Calculated properties

Calculations on a C atom (in CO2; bonded to 2 O, and to N of the surface) of reacted CO2 (turned into CH2NO2 (with NH2 from the slab, on Hf)) on aminated monoclinic HfO₂(001) (bridging NH₂: 3.8 nm⁻², bridging OH: 3.8 nm⁻²) (coverage 0.95 per nm²) with PBEsol ΔSCF on r2SCAN+rVV10 geometries (remark: its lab check passed, but had no case like this; the surface is metastable, as it has a lower form; other products may be lower; less sure, as electrons probably drifted into a level that the hole pulls down) yield an EB(C 1s) (adsorbate-free surface E_vac = 0, calibrated to one experimental line) of 294.01 eV.
With PBEsol ΔSCF on r2SCAN+rVV10 geometries, we obtain for a C atom (bonded to O and 2 C) of intact adsorbed hexafluoroacetylacetone (enol) on hydroxylated (0001) slab of wurtzite ZnO (bridging OH: 5.6 nm⁻²) (coverage 0.92 per nm²) (remark: its lab check passed, but had no case like this; the slab has an unscreened polarization field; the slab's own field lowers the top's lines by roughly 0.2 eV against the substrate's; a bond of the surface opens) an EB(C 1s) (adsorbate-free surface E_vac = 0, calibrated to one experimental line) of 289.71 eV.
Calculations on a C atom (in C10H9Ni; bonded to H and 2 C, and to 3 Mo of the surface) of reacted NiCp2 (split into C10H9Ni (on Mo) and H (on Mo)) on bare Mo(110) surface (coverage 0.89 per nm²) with r2SCAN ΔSCF on r2SCAN+rVV10 geometries (remark: its lab check passed, but had no case like this; other products may be lower) yield a binding energy of the C 1s photoemission line (zero at the Fermi level, calibrated using one measured line) of 284.46 eV.
With PBEsol ΔSCF on r2SCAN+rVV10 geometries, we obtain for a C atom (bonded to H, 2 C and Mg; C-C 1.37 to 1.45 Å, C-Mg 2.52 Å; one of 2 alike) of intact adsorbed MgCp2 on bare Ge(100), with buckled dimers (p(2×2)) (coverage 0.78 per nm²) (remark: its lab check passed, but had no case like this; partly dissociated, with a bond stretched by over 18%; less sure, as electrons probably drifted into a level that the hole pulls down) an EB(C 1s) (adsorbate-free surface E_vac = 0, calibrated to one experimental line) of 289.18 eV.
Calculations on a C atom (in C2H5; bonded to 2 H and C, and to In of the surface) of the adsorbed product of the step ZnEt2 → ZnEt* + Et* on bare InAs(110) (coverage 0.64 per nm²) with PBEsol ΔSCF on r2SCAN+rVV10 geometries (remark: its lab check passed, but had no case like this; the product may have lower forms) yield an EB(C 1s) (adsorbate-free surface E_vac = 0, calibrated to one experimental line) of 288.10 eV.
With r2SCAN ΔSCF on r2SCAN+rVV10 geometries, we obtain for a C atom (bonded to 3 H and N; C-N 1.50 Å) of intact adsorbed Ta(NMe2)5 on bare (0001) β-Si₃N₄ (coverage 0.67 per nm²) (remark: its lab check passed, but had no case like this; the surface is metastable, as it has a lower form; at best metastable, as a reacted form is lower) an EB(C 1s) (adsorbate-free surface E_vac = 0, calibrated to one experimental line) of 290.39 eV.
Calculations on a C atom (in C12H28HfO4; bonded to 3 H and C; one of 8 alike) of reacted Hf(OiPr)4 (split into C9H21HfO3 (on O) and C3H7O (on Si)) on amorphous SiO2 with 4.1 OH per nm² (coverage 0.34 per nm²) with HSE06 ΔSCF on r2SCAN+rVV10 geometries (remark: its lab check passed, but had no case like this; one small patch, and a learned potential made the glass; the surface is metastable, as it has a lower form; other products may be lower) yield an EB(C 1s) (adsorbate-free surface E_vac = 0, calibrated to one experimental line) of 290.07 eV.
With r2SCAN ΔSCF on r2SCAN+rVV10 geometries, we obtain for a C atom (in C5H5; bonded to H and 2 C, and to W of the surface; C-C 1.47 to 1.49 Å, C-surface W 2.13 Å; one of 2 alike) of the adsorbed product of the step CoCp2 → Co(C5H5)* + C5H5* on bare W(110) surface (coverage 0.88 per nm²) (remark: its lab check passed, but had no case like this; the product may have lower forms) a binding energy of the C 1s photoemission line (zero at the Fermi level, calibrated using one measured line) of 283.66 eV.
Calculations on a C atom (bonded to F and 2 C; one of 2 alike) of intact adsorbed hexafluorobutadiene on GaAs(110) (clean surface) (coverage 0.74 per nm²) with r2SCAN ΔSCF on r2SCAN+rVV10 geometries (remark: its lab check passed, but had no case like this; less sure, as electrons probably drifted into a level that the hole pulls down) yield an EB(C 1s) (adsorbate-free surface E_vac = 0, calibrated to one experimental line) of 291.87 eV.
With HSE06 ΔSCF on r2SCAN+rVV10 geometries, we obtain for a C atom (in CHO2; bonded to H and 2 O) of reacted HCOOH (split into CHO2 (on Y) and H (on O)) on Y₂O₃(111) (bixbyite, clean surface) (coverage 0.52 per nm²) (remark: its lab check passed, but had no case like this; other products may be lower; less sure, as electrons probably drifted into a level that the hole pulls down) an EB(C 1s) (adsorbate-free surface E_vac = 0, calibrated to one experimental line) of 293.90 eV.
With r2SCAN ΔSCF on r2SCAN+rVV10 geometries, we obtain for a C atom (in C6H19N3OTa; bonded to 3 H and N; one of 6 alike) of the adsorbed product of the step O-Ta(NMe2)4* + H2O → O-Ta(NMe2)3(OH)* + HNMe2 (earlier: Ta(NMe2)5 binds at O-H and loses NMe2 as HNMe2) on a-Ta₂O₅ (4.7 OH/nm²) (coverage 0.79 per nm²) (remark: its lab check passed, but had no case like this; one small patch, and a learned potential made the glass; the surface is metastable, as it has a lower form; the product may have lower forms) an EB(C 1s) (adsorbate-free surface E_vac = 0, calibrated to one experimental line) of 290.28 eV.
Calculations on a C atom (in C3H9Si; bonded to 3 H and Si; one of 2 alike) of the adsorbed product of the step SiMe3(NMe2) → SiMe3* + NMe2* on bare Re(0001) surface (coverage 0.95 per nm²) with r2SCAN ΔSCF on r2SCAN+rVV10 geometries (remark: its lab check passed, but had no case like this; the product may have lower forms) yield a binding energy of the C 1s photoemission line (zero at the Fermi level, calibrated using one measured line) of 283.72 eV.
Calculations on a C atom (in C5MoO5; bonded to O and Mo, and to Pd of the surface; one of 3 alike) of reacted Mo(CO)6 (split into C5MoO5 (on Pd) and CO (on Pd)) on bare Pd(111) (coverage 0.95 per nm²) with RPBE ΔSCF on r2SCAN+rVV10 geometries (remark: its lab check passed, but had no case like this; other products may be lower) yield a binding energy of the C 1s photoemission line (zero at the Fermi level, calibrated using one measured line) of 285.24 eV.
Calculations on a C atom (bonded to H and 2 C, and to Si of the surface) of intact adsorbed CoCp2 on bare NiSi(010), in the setting Pnma, whose b is the shortest axis (coverage 0.89 per nm²) with r2SCAN ΔSCF on r2SCAN+rVV10 geometries (remark: its lab check passed, but had no case like this; the thin slab distorts; the surface is metastable, as it has a lower form; partly dissociated, with a bond stretched by over 18%; a bond of the surface opens) yield a binding energy of the C 1s photoemission line (zero at the Fermi level, calibrated using one measured line) of 284.30 eV.
Calculations on a C atom (in CH3; bonded to 3 H, and to Si of the surface) of reacted AlMe2Cl (split into CH3AlCl (on Si) and CH3 (on Si)) on clean Si(111)(2×2), adatom–rest-atom model (coverage 0.65 per nm²) with PBEsol ΔSCF on r2SCAN+rVV10 geometries (remark: its lab check passed, but had no case like this; the real surface's full reconstruction is left out; other products may be lower) yield an EB(C 1s) (adsorbate-free surface E_vac = 0, calibrated to one experimental line) of 289.00 eV.
With HSE06 ΔSCF on r2SCAN+rVV10 geometries, we obtain for a C atom (in C5H7O2; bonded to O and 2 C; one of 2 alike) of reacted acetylacetone (enol) (split into C5H7O2 (on Sn) and H (on O)) on SnO₂(110) (rutile, clean surface) (coverage 0.78 per nm²) (remark: its lab check passed, but had no case like this; other products may be lower; less sure, as electrons probably drifted into a level that the hole pulls down) an EB(C 1s) (adsorbate-free surface E_vac = 0, calibrated to one experimental line) of 293.19 eV.
With PBEsol ΔSCF on r2SCAN+rVV10 geometries, we obtain for a C atom (in C2H6Ga; bonded to 3 H and Ga; C-Ga 1.97 Å) of reacted GaMe3 (split into C2H6Ga (on O) and CH3 (on Ga)) on bare (010) β-Ga₂O₃ (coverage 0.73 per nm²) (remark: its lab check passed, but had no case like this; the surface is metastable, as it has a lower form; other products may be lower) an EB(C 1s) (adsorbate-free surface E_vac = 0, calibrated to one experimental line) of 289.95 eV.
With r2SCAN ΔSCF on r2SCAN+rVV10 geometries, we obtain for a C atom (bonded to 3 H and C; one of 3 alike) of intact adsorbed GaEt3 on clean (101)-oriented anatase-type TiO₂ surface (coverage 0.86 per nm²) (remark: its lab check passed, but had no case like this) an EB(C 1s) (adsorbate-free surface E_vac = 0, calibrated to one experimental line) of 289.53 eV.
Calculations on a C atom (bonded to 3 H and C; 2.7 Å above the adsorbate-free surface's top heavy atom) of intact adsorbed AlEt3 on bare Co(0001) surface (coverage 1.19 per nm²) with r2SCAN ΔSCF on r2SCAN+rVV10 geometries (remark: its lab check passed, but had no case like this; partly dissociated, with a bond stretched by over 18%; at best metastable, as a reacted form is lower) yield a binding energy of the C 1s photoemission line (zero at the Fermi level, calibrated using one measured line) of 284.35 eV.
With PBEsol ΔSCF on r2SCAN+rVV10 geometries, we obtain for a C atom (in C12H10Co2O6; bonded to 3 C and Co) of reacted dicobalt hexacarbonyl tert-butylacetylene (rearranged) on hydroxylated monoclinic ZrO2(-111), with 4.5 bridging OH per nm² (coverage 0.75 per nm²) (remark: its lab check passed, but had no case like this; other products may be lower) an EB(C 1s) (adsorbate-free surface E_vac = 0, calibrated to one experimental line) of 289.96 eV.
Calculations on a C atom (in C12H31MoN4; bonded to 3 H and N; C-N 1.47 Å) of reacted Mo(NtBu)2(NMe2)2 (turned into C12H31MoN4 (with H from the slab, on O)) on amorphous Al2O3 with 7.2 OH per nm² (coverage 0.45 per nm²) with HSE06 ΔSCF on r2SCAN+rVV10 geometries (remark: its lab check passed, but had no case like this; one small patch, and a learned potential made the glass; the surface is metastable, as it has a lower form; other products may be lower) yield an EB(C 1s) (adsorbate-free surface E_vac = 0, calibrated to one experimental line) of 291.61 eV.
With HSE06 ΔSCF on r2SCAN+rVV10 geometries, we obtain for a C atom (bonded to H, O and 2 C) of intact adsorbed AlMe2(OiPr) on (0001) surface of 4H-SiC with every top-layer Si atom terminated by a single OH (coverage 1.02 per nm²) (remark: its lab check passed, but had no case like this; an idealized termination) an EB(C 1s) (adsorbate-free surface E_vac = 0, calibrated to one experimental line) of 291.25 eV and a XPS chemical shift of C 1s from the substrate component of 3.40 eV.
Calculations on a C atom (in C2H5Zn; bonded to 3 H and C) of the adsorbed product of the step Si-H* + ZnEt2 → Si-ZnEt* + C2H6 on Si₀.₅Ge₀.₅(100)-2×1 with 1 ML of H (one on every dimer atom) (coverage 0.82 per nm²) with PBEsol ΔSCF on r2SCAN+rVV10 geometries (remark: its lab check passed, but had no case like this; one random arrangement of the alloy; the product may have lower forms) yield an EB(C 1s) (adsorbate-free surface E_vac = 0, calibrated to one experimental line) of 289.26 eV.
With RPBE ΔSCF on r2SCAN+rVV10 geometries, we obtain for a C atom (in C2H5Zn; bonded to 2 H, C and Zn) of the adsorbed product of the step ZnEt2 → ZnEt* + Et* on bare Ag(111) surface (coverage 0.87 per nm²) (remark: its lab check passed, but had no case like this; the product may have lower forms) a binding energy of the C 1s photoemission line (zero at the Fermi level, calibrated using one measured line) of 283.36 eV.
With r2SCAN ΔSCF on r2SCAN+rVV10 geometries, we obtain for a C atom (bonded to 3 H and N; one of 4 alike) of intact adsorbed SiMe2(NMe2)2 on bare InP(110) (coverage 0.68 per nm²) (remark: its lab check passed, but had no case like this) an EB(C 1s) (adsorbate-free surface E_vac = 0, calibrated to one experimental line) of 290.89 eV.
With PBEsol ΔSCF on r2SCAN+rVV10 geometries, we obtain for a C atom (in C5H7CuO2; bonded to 3 H and C; one of 2 alike) of the adsorbed product of the step Cu(acac)2 → Cu(acac)* + acac* on bare Al(111) (coverage 0.91 per nm²) (remark: its lab check passed, but had no case like this; the product may have lower forms) a binding energy of the C 1s photoemission line (zero at the Fermi level, calibrated using one measured line) of 285.42 eV.
Calculations on a C atom (bonded to O, and to Al of the surface) of intact adsorbed CO on AlN(0001), with three F for every four top Al atoms (coverage 1.00 per nm²) with PBEsol ΔSCF on r2SCAN+rVV10 geometries (remark: its lab check passed, but had no case like this; the slab has an unscreened polarization field; the slab's own field lowers the top's lines by roughly 0.55 eV against the substrate's; a bond of the surface opens; less sure, as electrons probably drifted into a level that the hole pulls down) yield an EB(C 1s) (adsorbate-free surface E_vac = 0, calibrated to one experimental line) of 295.14 eV.
With HSE06 ΔSCF on r2SCAN+rVV10 geometries, we obtain for a surface C atom (bonded to 3 C, and to O of the adsorbate; 0.1 Å above the adsorbate-free surface's top heavy atom; one of 2 alike) beside reacted acetic acid (split into C2H3O2 (on C) and H (on C)) on bare diamond(100), with symmetric dimers (2×1) (coverage 0.99 per nm²) (remark: other products may be lower) an EB(C 1s) (adsorbate-free surface E_vac = 0, calibrated to one experimental line) of 291.79 eV and a XPS chemical shift of C 1s from the substrate component of 0.79 eV.
With r2SCAN ΔSCF on r2SCAN+rVV10 geometries, we obtain for a C atom (in C5H5; bonded to H and 2 C, and to Ti of the surface; one of 5 alike) of reacted TiCp(NMe2)3 (split into C6H18N3Ti (on Si and Ti) and C5H5 (on Ti)) on bare C54-phase TiSi₂(001) (coverage 0.64 per nm²) (remark: its lab check passed, but had no case like this; the thin slab distorts; the surface is metastable, as it has a lower form; other products may be lower) a binding energy of the C 1s photoemission line (zero at the Fermi level, calibrated using one measured line) of 284.45 eV.
Calculations on a C atom (bonded to H and 2 C, and to 2 Ta of the surface; one of 5 alike) of intact adsorbed aniline on bare Ta(110) surface (coverage 0.81 per nm²) with RPBE ΔSCF on r2SCAN+rVV10 geometries (remark: its lab check passed, but had no case like this) yield a binding energy of the C 1s photoemission line (zero at the Fermi level, calibrated using one measured line) of 285.15 eV.
Calculations on a C atom (in a molecule with no bond to the surface; bonded to 3 H and Al; one of 2 alike) of intact adsorbed AlMe2(OiPr) on H/Ru(0001) (1 ML, fcc hollow) (coverage 0.99 per nm²) with PBEsol ΔSCF on r2SCAN+rVV10 geometries (remark: its lab check passed, but had no case like this; at best metastable, as a reacted form is lower) yield a binding energy of the C 1s photoemission line (zero at the Fermi level, calibrated using one measured line) of 283.00 eV.
Calculations on a C atom (bonded to 3 H and C; one of 4 alike) of intact adsorbed SiH2(NEt2)2 on uncovered, distorted (100) face of TaN in its cubic phase (coverage 0.65 per nm²) with RPBE ΔSCF on r2SCAN+rVV10 geometries (remark: its lab check passed, but had no case like this; the thin slab distorts; the surface is metastable, as it has a lower form; the slab is probably too thin, so it may be 0.4 eV off; the hole is probably overscreened in this small cell) yield a binding energy of the C 1s photoemission line (zero at the Fermi level, calibrated using one measured line) of 286.29 eV.